Task: estimate the MACE-MPA-0+D3(BJ) (machine-learned potential) result for SrScAgTe3 [Cmcm].
Answer: modulus of rigidity (Hill average) 20.72 GPa, Young's modulus E in the Hill approximation 53.25 GPa, energy difference ΔE with respect to the P21/m phase 22.97 meV/atom, ν<sub>VRH</sub> 0.285, longitudinal acoustic velocity (polycrystalline average) 3.328 km s⁻¹ and transverse elastic wave velocity in the polycrystal 1.825 km s⁻¹

Task: estimate the PBEsol result for Be<sub>3</sub>Hg<sub>2</sub>Se<sub>3</sub>Te<sub>2</sub> [Cm] (+1% [010] uniaxial strain).
Answer: mean atomic volume 23.3 Å^3/atom